{"formula": "Na2LiNiH6", "sg": "Fm-3m", "xc": "DFT (PBEsol)", "mean atomic volume [A^3/atom]": 8.8}
{"formula": "LaYO3", "sg": "R-3", "case": "ordering with R-3 symmetry, 50% of pairs unlike", "xc": "DFT (PBEsol)", "remark": "doubtful: a label or description may not fit the structure that was computed", "E − E(R-3 order, 61% unlike pairs) [meV/atom]": 26.79}
{"formula": "Ti7Ni", "sg": "I4/mmm", "xc": "MACE-MPA-0 (machine-learned potential)", "K_0 [GPa]": 114}
{"formula": "Mg2Pb3S3Se2", "sg": "Imm2", "case": "+1% biaxial strain in the (001) plane", "xc": "DFT (PBEsol)", "reciprocal of the direction-averaged inverse hole effective mass [m_0]": 0.258, "energy difference ΔE with respect to the unstrained lattice [meV/atom]": 1.568, "mean biaxial stress (tension positive) [GPa]": 1.084}
{"formula": "Cr2PtB2", "sg": "Immm", "xc": "r2SCAN+rVV10", "remark": "not the ground state; doubtful: it includes the strain energy of another functional's geometry", "ΔH_f [eV per atom]": -0.11}
{"formula": "MoRu6Co3", "sg": "P3m1", "xc": "PBEsol+DMFT", "largest long-lived d-shell local moment in the paramagnetic state [μB]": 0.789, "highest instantaneous on-site magnetic moment of the d electrons [μB]": 1.763, "effective mass enhancement": 1.756}
{"formula": "AgAlGeS4", "sg": "I-4", "xc": "r2SCAN meta-GGA", "remark": "without LO-TO splitting", "ω_max(Γ) [cm-1]": 433}
{"formula": "ScIn2Al2Sb5", "sg": "R3m", "xc": "r2SCAN meta-GGA", "mean atomic volume [A^3/atom]": 33.0}